DFT-r2SCAN gives CoNi2Pt2 (space group R-3m) a net magnetic moment μ of 0.77 μB/atom.
the study of doping limits (r2SCAN, against HSE06's band edges) gives Be2SeS (space group P3m1) an EF − EV at the p-type doping limit of -0.99 eV and an n-type doping limit below the conduction band minimum of 1.13 eV.
DFT-r2SCAN predicts that Ba21OSe6S8F12 (space group P31m) has a calculated density of 4.70 g/cm3, a decomposition energy ΔEd (compound minus competing phases) of 30 meV/atom and a cohesive energy Ec of 5.04 eV per atom.
DFT-r2SCAN gives Ga16Y7Sb (space group P6/mmm) a ΔEf of -0.62 eV per atom.
DFT-r2SCAN predicts that Bi2Gd3O8 (space group Cm) has an elongation of the Wulff shape of 1.06, a flatness of the equilibrium crystal habit of 1.18, a weighted surface energy of the Wulff shape of 0.60 J/m², a formation energy of a 5 nm nanoparticle of -2.520 eV per atom and an equilibrium crystal shape (ECS) sphericity Ψ of 0.91.
DFT-r2SCAN gives AlTc2Mo2Ti2(01-15) surface (space group R-3m) a γ_surf of 2.51 J/m².
r2SCAN+U predicts that Ti3GaO8 (space group P-1) (remark: the magnetic order is undecided) has a largest local moment of 0.66 μB, a saturation magnetization of 0.08 T and a magnetic energy difference ΔE = E_other − EFM (lowest-energy other order) of 0.0 meV per magnetic atom.
DFT-r2SCAN gives Zr5Sb3O (space group P63/mcm) a calculated electronic band gap of 0.00 eV.
DFT-r2SCAN gives AgTcO3 (space group R-3c) a largest local moment of 0.80 μB, a saturation magnetization of 0.00 T, an absolute value of the spin polarization at EF of 0.00 % and a magnetic energy difference ΔE = E_other − EFM (lowest-energy other order) of -73 meV per magnetic atom.
DFT-r2SCAN predicts that Au3Pt13Zr4 (space group Pmm2) has a net magnetic moment μ of 0.00 μB/atom.
DFT-PBEsol gives InGa2AlO6 (space group C2/m) a cell volume per atom of 11.1 Å^3/atom.
DFT-r2SCAN gives Cu2TiZrGeSi (space group I4mm) a ΔEf of -0.57 eV per atom.